DFT results

## ScTi4In5 (space group P4/mmm), (110) surface, 8.5 Å film
GGA-PBEsol results
γ_surf: 1.33 J/m^2

## CdSnZnO₃ (cadmium tin zinc oxide) (space group P2₁/m, No. 11), (010) facet, 8.8 Å thick
HISS results
remark: doubtful: it includes the strain energy of another functional's geometry
γ_surf: 0.58 J/m^2

## HfPd6Zn5 (space group Cmmm), (010) surface, 12.0 Å film
rev-vdW-DF2 results
remark: doubtful: it includes the strain energy of another functional's geometry
γ_surf: 1.58 J/m^2

## MoCr4 (space group I4/m), (100) surface, 12.9 Å film
DFT-LDA results
remark: doubtful: it includes the strain energy of another functional's geometry
γ_surf: 3.54 J/m^2

## Ru2CoAg (space group P3m1), (11-20) surface, 6.7 Å film
MACE-MPA-0 (machine-learned potential) results
γ_surf: 1.84 J/m^2

## Ca-Mg-Au-In compound CaMgAuIn (space group Cmc2₁, No. 36), (110) facet, 8.2 Å thick
GGA-PBEsol results
γ_surf: 1.06 J/m^2

## FrYO2 (space group P63/mmc), (11-20) surface, 5.3 Å film
PET-MAD-S 1.6 (machine-learned potential) results
γ_surf: 0.72 J/m^2

## MoNiB2 (space group Pnma), (001) surface, 13.4 Å film
DFT-LDA results
remark: doubtful: it includes the strain energy of another functional's geometry
γ_surf: 2.60 J/m^2

## Na4LiI5 (space group Immm), (100) surface, 8.9 Å film
r2SCAN+D4 results
γ_surf: 0.25 J/m^2

## LaCuAlSi₂ (lanthanum copper aluminum silicide) (space group I4̄m2, No. 119), (100) facet, 6.1 Å thick
HSEsol results
remark: doubtful: it includes the strain energy of another functional's geometry
γ_surf: 1.26 J/m^2

## ordered CdSe₀.₂Te₀.₈ (space group I4̄m2, No. 119), (100) facet, 4.5 Å thick
r²SCAN results
γ_surf: 0.24 J/m^2

## Ca-Bi compound CaBi (space group P4/mmm, No. 123), (110) facet, 7.9 Å thick
WC results
remark: doubtful: it includes the strain energy of another functional's geometry
γ_surf: 0.55 J/m^2

## LaSc2In3 (space group P4/mmm), (110) surface, 10.2 Å film
MACE-MPA-0 (machine-learned potential) results
γ_surf: 0.82 J/m^2

## KBiTe₂ (potassium bismuth telluride) (space group R3̄m, No. 166), (101̄0) facet, 6.5 Å thick
GGA-PBEsol results
γ_surf: 0.53 J/m^2

## Co-Ni-Cu compound Co₄NiCu₂ (space group R3m, No. 160), (112̄0) facet, 6.1 Å thick
EAM (force field) results
γ_surf: 2.08 J/m^2

## Zr-Pd-Ni-Al compound Zr₂Pd₃NiAl₂ (space group P3m1, No. 156), (112̄0) facet, 8.4 Å thick
SOGGA results
remark: doubtful: it includes the strain energy of another functional's geometry
γ_surf: 2.04 J/m^2

## Ca3Sn (space group P63/mmc), (0001) surface, 11.1 Å film
PET-MAD-S 1.6 (machine-learned potential) results
γ_surf: 0.69 J/m^2

## LaRh₂Si₂N (space group I4/mmm, No. 139), (100) facet, 4.0 Å thick
HSE12s results
remark: doubtful: it includes the strain energy of another functional's geometry
γ_surf: 1.71 J/m^2

## sodium ozonide (space group Imm2, No. 44), (110) facet, 13.4 Å thick
HSE results
remark: doubtful: it includes the strain energy of another functional's geometry
γ_surf: 0.02 J/m^2

## cesium hexafluoroaurate (space group R3̄m, No. 166), (112̄0) facet, 8.1 Å thick
GGA-PBEsol results
γ_surf: 0.06 J/m^2

## BeZnSn2As4 (space group I-4), (100) surface, 14.3 Å film
r2SCAN+SOC results
remark: doubtful: it includes the strain energy of another functional's geometry
γ_surf: 0.87 J/m^2

## Ti₂Ni₃Si₄ (titanium nickel silicide) (space group P3̄m1, No. 164), (112̄0) facet, 7.6 Å thick
r²SCAN results
γ_surf: 1.85 J/m^2

## BaH4O2Br2 (space group C2/c), (001) surface, 15.2 Å film
DFT-LDA results
remark: doubtful: it includes the strain energy of another functional's geometry
γ_surf: 0.32 J/m^2

## Ba-Pd-Al compound BaPd₂Al₅ (space group Immm, No. 71), (100) facet, 10.4 Å thick
BEEF-vdW results
remark: doubtful: it includes the strain energy of another functional's geometry
γ_surf: 1.08 J/m^2

## TaNb2 (space group I4/mmm), (001) surface, 14.8 Å film
r²SCAN results
γ_surf: 2.41 J/m^2

## Ba₅P₄ (barium phosphide) (space group Cmce, No. 64), (001) facet, 8.3 Å thick
r²SCAN results
γ_surf: 0.43 J/m^2

## HgZn3S3Te (space group P3m1), (11-20) surface, 8.0 Å film
GGA-PBEsol results
γ_surf: 0.22 J/m^2

## La₃BiS₂ (lanthanum bismuth sulfide) (space group P3̄m1, No. 164), (112̄0) facet, 4.3 Å thick
r²SCAN results
γ_surf: 0.89 J/m^2

## Zr₄InC₂S (space group P6̄m2, No. 187), (112̄0) facet, 8.4 Å thick
SevenNet-0 (machine-learned potential) results
γ_surf: 1.65 J/m^2

## SrPSe₃ (space group P2₁/c, No. 14), (100) facet, 11.5 Å thick
MACE-MPA-0 (machine-learned potential) results
γ_surf: 0.20 J/m^2

## LiTl2TiCl6 (space group P-3m1), (10-10) surface, 11.9 Å film
GGA-PBEsol results
γ_surf: 0.07 J/m^2

## MnFeS₃ (manganese iron sulfide) (space group P2₁/m, No. 11), (110) facet, 11.2 Å thick
GGA-PBEsol results
remark: doubtful
γ_surf: 1.37 J/m^2